{"formula": "CaCoGe", "sg": "Pnma", "case": "at 6 GPa", "xc": "r²SCAN", "v_t (polycrystal) [km s⁻¹]": 3.101, "Debye temperature Θ_D from the average sound velocity [K]": 406.3}
{"formula": "Sr2NiO3Br", "sg": "P4/nmm", "xc": "r²SCAN", "v_t (polycrystal) [km s⁻¹]": 2.394, "Debye temperature Θ_D from the average sound velocity [K]": 308.3}
{"formula": "Mg2Ge2P3As", "sg": "Pm", "case": "P1 order with 58% unlike pairs", "xc": "PET-MAD-S 1.6 (machine-learned potential)", "v_t (polycrystal) [km s⁻¹]": 2.888, "Debye temperature Θ_D from the average sound velocity [K]": 337.6}
{"formula": "Ga2PN", "sg": "Pmc2_1", "xc": "GAM", "v_t (polycrystal) [km s⁻¹]": 3.796, "Debye temperature Θ_D from the average sound velocity [K]": 494.5}
{"formula": "Ta2CrGe3C6", "sg": "P3m1", "xc": "GGA-PBEsol", "v_t (polycrystal) [km s⁻¹]": 3.349, "Debye temperature Θ_D from the average sound velocity [K]": 481.1}
{"formula": "Li2UO4", "sg": "Cmmm", "xc": "GAM", "v_t (polycrystal) [km s⁻¹]": 1.680, "Debye temperature Θ_D from the average sound velocity [K]": 234.7}
{"formula": "FeCo9Pd2", "sg": "P3m1", "case": "same cell size and shape as FeCo9Ni2", "xc": "GGA-PBEsol", "v_t (polycrystal) [km s⁻¹]": 3.485, "Debye temperature Θ_D from the average sound velocity [K]": 531.6}
{"formula": "InAlPAs", "sg": "P3m1", "xc": "LDA", "v_t (polycrystal) [km s⁻¹]": 2.869, "Debye temperature Θ_D from the average sound velocity [K]": 332.2}
{"formula": "Cr3FeCo4", "sg": "I4/mmm", "xc": "GGA-PBEsol", "remark": "doubtful", "v_t (polycrystal) [km s⁻¹]": 4.111, "Debye temperature Θ_D from the average sound velocity [K]": 622.7, "spin polarization around the Fermi energy [%]": -0.32}
{"formula": "BaSrZn6In", "sg": "P-3m1", "case": "P-3m1 ordered phase, 100% dissimilar pairs", "xc": "PET-OMat-S (machine-learned potential)", "v_t (polycrystal) [km s⁻¹]": 1.279, "Debye temperature Θ_D from the average sound velocity [K]": 151.1}
{"formula": "Cs3KAg2Sb2", "sg": "Pm", "xc": "HSE", "v_t (polycrystal) [km s⁻¹]": 1.158, "Debye temperature Θ_D from the average sound velocity [K]": 111.8}
{"formula": "Ti4CoAg3", "sg": "P4/mmm", "xc": "GGA-PBEsol", "remark": "doubtful: it relaxed to a cell whose proportions differ from the given one's by over 8%", "v_t (polycrystal) [km s⁻¹]": 2.090, "Debye temperature Θ_D from the average sound velocity [K]": 282.6}
{"formula": "FeIr4", "sg": "C2/m", "xc": "GGA-PBEsol", "v_t (polycrystal) [km s⁻¹]": 3.114, "Debye temperature Θ_D from the average sound velocity [K]": 432.2}
{"formula": "Y2ScInN4", "sg": "Cmmm", "xc": "r²SCAN", "v_t (polycrystal) [km s⁻¹]": 4.428, "Debye temperature Θ_D from the average sound velocity [K]": 613.6}
{"formula": "Mg2CuGaSe4", "sg": "Aem2", "xc": "PET-MAD-S 1.6 (machine-learned potential)", "v_t (polycrystal) [km s⁻¹]": 2.272, "Debye temperature Θ_D from the average sound velocity [K]": 262.3}
{"formula": "La2FeIr4Si3", "sg": "P-4m2", "xc": "GGA-PBEsol", "remark": "not the ground state", "v_t (polycrystal) [km s⁻¹]": 2.498, "Debye temperature Θ_D from the average sound velocity [K]": 322.9}